Task: estimate the DD-PBE0 on HSE06 geometries result for the (Fe_Ga–Beᵢ) defect complex in gallium(III) nitride (charge +2, spin 5/2, about Cs symmetry, nucleus: Ga with 4 N at 1.94 to 1.96 Å, 3.22 Å from the atom with the most spin, mean of 2 alike).
Answer: ⁶⁹Ga quadrupolar coupling constant C_Q 5.27 MHz and Voronoi spin population of the atom 0.010 electrons

Task: estimate the r²SCAN on HSE06 geometries result for the (Be_Ga–Zr_Ga) defect complex in beta-gallium(III) oxide [C2/m, #12] (charge +1, spin 1/2, on the Ga site with 4 O at a mean 1.84 Å and the Ga site with 6 O at a mean 2.00 Å, about C1 symmetry, nucleus: Ga with 6 O at 1.92 to 2.11 Å, 2.11 Å from the atom with the most spin).
Answer: ⁶⁹Ga quadrupolar coupling constant C_Q 20.1 MHz and Voronoi spin population of the atom -0.007 electrons